Task: estimate the r2SCAN (VASP, on a learned potential's structure) result for Si migration along the Si¹⁺–O–Si⁴⁺ path at the Si(110)/SiO₂ interface (model A, across 28, ∠Si–O–Si = 150°).
Answer: formation energy relative to the atom in crystalline Si 2.22 eV and energy change in the hop 2.20 eV

Task: estimate the HSE06 hybrid DFT result for the Na jump along Si(0)-Si(2+)-O in model A of the SiO₂/Si(001) interface (entry 10, with Si-Si bond length 2.37 Å and Si-O-Si bond angle 138°).
Answer: formation energy relative to the atom in crystalline Si -0.777 eV, energy change in the hop -1.98 eV and migration barrier 0.33 eV

Q: What does PET-MAD (a learned potential) give for an atom of phosphorus jumping across site 1 along the 123° Si(III)–O–Si(IV) linkage at the interface of silicon (001) with SiO₂ (model B, applied strain -4.2%)?
A: The formation energy relative to the atom in crystalline Si is 4.36 eV and the energy change in the hop is 0.334 eV.

Q: What does PET-MAD (a learned potential) give for sulfur diffusion via the Si²⁺–O–Si⁴⁺ bridge (across site 15, ∠Si–O–Si = 142°) in Si(001)/SiO₂ interface model A?
A: The formation energy relative to the atom in crystalline Si is 1.71 eV and the energy change in the hop is 0.422 eV.

Task: estimate the r2SCAN (VASP, relaxed, arrangements: 3) result for B hopping along Si⁰-Si²⁺-O at a Si(001)/SiO2 interface, model A (entry 54: Si-Si 2.40 Å, Si-O-Si 148°).
Answer: formation energy relative to the atom in crystalline Si 2.18 eV and energy change in the hop -0.239 eV

Q: What does PET-MAD (a learned potential) give for Ge hopping along Si⁰-Si³⁺-O at a Si(110)/SiO2 interface, model D (entry 28: Si-Si 2.34 Å, Si-O-Si 139°)?
A: The formation energy relative to the atom in crystalline Si is 3.57 eV and the energy change in the hop is 1.58 eV.

Q: What does PET-MAD (a learned potential) give for C hopping along Si⁰-Si³⁺-O at a Si(110)/SiO2 interface, model G (entry 7: Si-Si 2.42 Å, Si-O-Si 128°) at -2.0% strain?
A: The formation energy relative to the atom in crystalline Si is 0.812 eV and the energy change in the hop is 2.96 eV.

Task: estimate the PET-MAD (a learned potential) result for Si migration along the O–Ir–O path (Ir replacing Si⁴⁺) at the Si(110)/SiO₂ interface (model D, around site 29, Si–O–Si angles of 158° and 144°).
Answer: formation energy relative to the atom in crystalline Si -0.363 eV and energy change in the hop 0.231 eV

Task: estimate the PET-MAD (a learned potential) result for F hopping along Ge(for Si³⁺)-O-Si³⁺ at a Si(110)/SiO2 interface, model D (across 13: Si-O-Si 137°).
Answer: formation energy relative to the atom in crystalline Si -0.404 eV and migration barrier 1.18 eV

Q: What does PET-MAD (a learned potential) give for arsenic migration along the Si⁰–Si³⁺–O pathway in model A of the interface between (111) silicon and SiO₂ (entry 13, with Si–Si bond length 2.34 Å and Si–O–Si bond angle 133°) under an applied strain of -8.5%?
A: The formation energy relative to the atom in crystalline Si is 2.60 eV and the energy change in the hop is 2.76 eV.

Q: What does HSE06 hybrid DFT give for H hopping along P(for O)-Si⁴⁺-CH2(for O) in amorphous SiO2, model E (around 31: Si-O-Si 120° and 120°)?
A: The formation energy relative to the atom in crystalline Si is -2.91 eV and the migration barrier is 2.80 eV.

Q: What does HSE06 hybrid DFT give for zinc migrating along the Si(I)–O–Si(II) linkage with a bond angle of 130° at the interface between (111)-oriented silicon and SiO₂ (model E, across 14)?
A: The formation energy relative to the atom in crystalline Si is 0.0234 eV and the migration barrier is 1.40 eV.

Q: What does PET-MAD (a learned potential) give for O hopping along Ge(for Si³⁺)-CH2(for O)-Si⁴⁺ at a Si(001)/SiO2 interface, model A (across 1: Si-O-Si 118°)?
A: The formation energy relative to the atom in crystalline Si is 1.80 eV and the migration barrier is 1.01 eV.

Q: What does HSE06 (CP2K, on a learned potential's structure) give for the phosphorus jump along the Si²⁺–O–Si⁴⁺ bridge (across 27, Si–O–Si angle of 161°) with its Si⁴⁺ replaced by germanium at the model A SiO₂/Si(001) interface?
A: The formation energy relative to the atom in crystalline Si is 3.39 eV and the migration barrier is 1.02 eV.

Q: What does PET-MAD (a learned potential) give for the Tl jump along the O-Si⁴⁺-O unit at site 40, with Si-O-Si angles of 160° and 117°, in model A of the Si(110)/SiO₂ interface strained by -2.2%?
A: The formation energy relative to the atom in crystalline Si is 4.00 eV and the energy change in the hop is 0.920 eV.

Q: What does HSE06 (VASP, on a learned potential's structure) give for the O→Si⁴⁺→NH hop of C around site 18 in the +6.0%-strained thick Si(001)/SiO₂ interface model A (NH on the O site, Si-O-Si bond angles of 136° and 129°)?
A: The formation energy relative to the atom in crystalline Si is 4.11 eV and the migration barrier is 2.53 eV.

Task: estimate the r2SCAN (CP2K, on a learned potential's structure, mesh: 2) result for lead diffusing via Si⁰–Si³⁺–O at the SiO₂/Si(001) interface (model A, entry 37, Si–Si bond length 2.33 Å, Si–O–Si bond angle 143°).
Answer: formation energy relative to the atom in crystalline Si 3.22 eV and energy change in the hop 1.31 eV

Task: estimate the PET-MAD (a learned potential) result for As migration along Se–Si⁴⁺–O (Se replacing O) at the Si(111)/SiO₂ interface (model D, around site 24, Si–O–Si angles 145° and 134°).
Answer: formation energy relative to the atom in crystalline Si 3.60 eV and energy change in the hop 1.37 eV

Task: estimate the HSE06 (VASP, on a learned potential's structure) result for the O→Si⁴⁺→O hopping pathway for O in a-SiO₂ (structure E, site 1, θ(Si-O-Si) = 112°, 160°).
Answer: formation energy relative to the atom in crystalline Si 4.87 eV and migration barrier 2.53 eV

Task: estimate the r2SCAN (VASP, on a learned potential's structure, mesh: 2, spin orbit: False) result for the As migration step via Si(+1)–O–Sn (Sn occupying the Si(+4) position) at crossing 34 (164° Si–O–Si angle) of the +0.7%-strained model A Si(110)–SiO₂ boundary.
Answer: formation energy relative to the atom in crystalline Si 2.95 eV and energy change in the hop -0.816 eV

Task: estimate the PET-MAD (a learned potential) result for As hopping along S(for O)-Si⁴⁺-O at a Si(111)/SiO2 interface, model D (around 31: Si-O-Si 153° and 164°).
Answer: formation energy relative to the atom in crystalline Si 2.68 eV and energy change in the hop 2.05 eV

Q: What does PET-MAD (a learned potential) give for the Al jump along Si(0)-Si(2+)-O in model A of the SiO₂/Si(110) interface (entry 66, with Si-Si bond length 2.34 Å and Si-O-Si bond angle 151°)?
A: The formation energy relative to the atom in crystalline Si is 1.51 eV and the migration barrier is 0.92 eV.

Q: What does PET-MAD (a learned potential) give for Si hopping along O-Si⁴⁺-CH2(for O) at a thick Si(001)/SiO2 interface, model A (around 18: Si-O-Si 136° and 129°) at +0.7% strain?
A: The formation energy relative to the atom in crystalline Si is 4.38 eV and the migration barrier is 1.28 eV.

Q: What does PET-MAD (a learned potential) give for Si hopping along Si³⁺-O-Ge(for Si⁴⁺) at a Si(110)/SiO2 interface, model D (across 1: Si-O-Si 115°)?
A: The formation energy relative to the atom in crystalline Si is 5.31 eV and the energy change in the hop is -2.17 eV.